Within r²SCAN, Gd3LuTa12O36 in Cm is found to have a density of 8.70 g/cm³, an energy above competing phases of 4 meV/atom and a cohesive energy of 7.41 eV/atom.
BiMoO4 in Pnna, orthorhombic was studied in r²SCAN, where its density equals 7.55 g/cm³, its energy above competing phases equals 54 meV/atom, its cohesive energy equals 4.99 eV/atom and its states at Fermi level equals 0.27 per eV per atom.
Within HSE06, Cs2BaCl4 in I-42d, tetragonal is found to have a computed least direct gap of 6.46 eV.
Within r²SCAN, a (331)-oriented η-Nb4Ni2C surface (spin-restricted) is found to have a surface energy of 2.91 J/m².
Sc2Co in I4/mcm, tetragonal was studied in r2SCAN+rVV10, where its shear modulus equals 13 GPa and its Young's modulus equals 36 GPa.
Within r2SCANh, Ca23ZnTi4O32 in Cmmm, orthorhombic is found to have a computed band gap of 4.78 eV.
Within r2SCANh, Cu2Mg28AlO28(AsO4) in Cmmm, orthorhombic (spin-restricted) is found to have a density of 3.94 g/cm³.
Within r²SCAN, Ba2Ru3O8 in C2/m, monoclinic is found to have a shear modulus of 31 GPa and a Young's modulus of 86 GPa.
In24RhAs7Se48 in P1, triclinic was studied in r2SCAN+rVV10, where its bulk modulus equals 27 GPa.
Y6MnTe2 in P-62m was studied in r²SCAN, where its bulk modulus equals 55 GPa.
a (010)-oriented Mo3NiB3 surface in Cmcm, orthorhombic (spin-restricted) was studied in r²SCAN, where its surface energy equals 3.36 J/m².
An interstitial phosphorus atom in Ru7B3 in P63mc, hexagonal was studied in LDA, where its binding energy of one added P atom equals -1.47 eV, its volume that one added P atom takes up equals 14.0 Å³ and its change of the cell's net moment with one P atom added equals 0.00 μB.
The (110) surface of Sc2MgHg in Fm-3m was studied in r²SCAN, where its work function equals 3.92 eV.
Within HSE06+D3, Ga2SiSe in I-42d, tetragonal is found to have a magnetic moment of 0.00 μB per atom.
Li4Sn3O8 in R-3m, rhombohedral was studied in r²SCAN, where its density equals 5.00 g/cm³, its energy above competing phases equals 56 meV/atom and its cohesive energy equals 4.55 eV/atom.
Within r2SCAN+rVV10, for its lowest face, MnCr2Te4 in C2/m, monoclinic is found to have a surface energy of 0.42 J/m² and a work function of 4.88 eV.
Within HSE06 with spin-orbit coupling where it matters, over all directions, BaSrZr2O6 in P4/mmm, tetragonal is found to have an electron effective mass of 0.58 electron masses.
Sc4GeTe3 in P63/mmc was studied in r²SCAN, where its density equals 5.37 g/cm³, its cohesive energy equals 4.63 eV/atom and its states at Fermi level equals 0.419 per eV per atom.
The (104) surface of LuNi2Ge2 in I4/mmm (no spin) was studied in r2SCAN+rVV10, where its surface energy equals 1.55 J/m².
Within r²SCAN, a (10-10)-oriented Y2CS surface in P63/mmc, hexagonal is found to have a semilocal ionisation energy of 4.14 eV and a semilocal electron affinity of 3.80 eV.
HZO in P21/c, monoclinic was studied in DD-r2SCANH with spin-orbit coupling, where its excess of the least direct gap over the band gap by DD-r2SCANH equals 0.00 eV.
Within rev-vdW-DF2, scandium monochloride in R-3m, rhombohedral (remark: the magnetic order is undecided) is found to have a largest atomic moment of 0.35 μB, a magnetisation of 0.19 T, a size of the spin polarisation at Fermi level of 75 % and a lead of parallel spins over the best other order of 1 meV per magnetic atom.
A neutral Cd vacancy in Cd2Si2AsP3 in C2 was studied in r2SCAN+rVV10 (remark: unsure), where its change of the net moment by a vacancy equals 0.00 μB.
Within HSE06, LiNbN2 in Pnma, orthorhombic is found to have a computed band gap of 1.96 eV.
LaAsS in Pnma was studied in r²SCAN, where its shear modulus equals 48 GPa and its Young's modulus equals 118 GPa.
A thorium substitutional on tantalum in M'-yttrium tantalate was studied in the study of a defect (r2SCAN, against HSE06's band edges), where its defect's formation energy in mid-gap, under the growth that favours it equals 1.24 eV.
YZnPO in R-3m, rhombohedral was studied in r²SCAN, where its magnetic moment equals 0.00 μB per atom.
Ra4TiAs4 in P-43n was studied in the study of doping limits (r2SCAN+rVV10, against HSE06's band edges), where its n-type doping limit below the conduction-band bottom equals 0.04 eV and its p-type doping limit above the valence-band top equals -0.10 eV.
Within r2SCAN+rVV10, Ba3CdO in I4/mcm is found to have a formation energy of -1.28 eV per atom.
Within HSE06, Ba4Sb4Te11 in Pnnm, orthorhombic is found to have a computed least direct gap of 1.18 eV.
Within r²SCAN, CaSiH in R-3m, rhombohedral is found to have a density of 2.15 g/cm³, an energy above competing phases of 24 meV/atom, a cohesive energy of 3.56 eV/atom and a states at Fermi level of 0.13 per eV per atom.
potassium tetrachromate in Pc, monoclinic was studied in r2SCAN+U, where its magnetic moment equals 0.00 μB per atom.